First-principles data

With PET-OMat-S (machine-learned potential), we obtain for monoclinic LaYFe₂CGe₂ (Cm) a V/N of 17.3 A^3/atom. With SevenNet-l3i5 (machine-learned potential), we obtain for Mn5Fe2Ni7 (P4/mmm) (+1.2% biaxial strain in the (001) plane) a V/N of 12.1 A^3/atom. Calculations on orthorhombic Ni₂CuIn₅ (Imm2) (at 4 GPa) with HSE06 yield a V/N of 18.6 A^3/atom. With PBEsol, we obtain for trigonal In₂Se (P3̄m1) a V/N of 26.2 A^3/atom. With BEEF-vdW, we obtain for MAX-phase V₂GaC a V/N of 12.0 A^3/atom. Calculations on trigonal Cd₂ZnS₂Te (P3m1) (+0.75% uniaxial strain along [1-100]) with Stillinger-Weber (force field) yield a V/N of 25.8 A^3/atom. Calculations on chalcopyrite CdGeAs₂ (I4̄2d) (at 1 GPa) with PBEsol yield a V/N of 24.7 A^3/atom. Calculations on monoclinic TlAsH₄ (C2) with PET-OMat-S (machine-learned potential) yield a V/N of 16.9 A^3/atom. With PBEsol, we obtain for tetragonal Al₂Te₃ (I4₁md) (+3.6% uniaxial strain along [110]) a V/N of 34.6 A^3/atom. Calculations on trigonal NbV₅ (P3̄m1) with OFR2 yield a V/N of 13.9 A^3/atom. With HSE06, we obtain for tetragonal SrCu₄Sn₂ (I4/mcm) (-1.2% biaxial strain in the (001) plane) a V/N of 18.6 A^3/atom. Calculations on trigonal Fe₂Mn (P3̄m1) with MACE-MPA-0 (machine-learned potential) yield a V/N of 11.1 A^3/atom.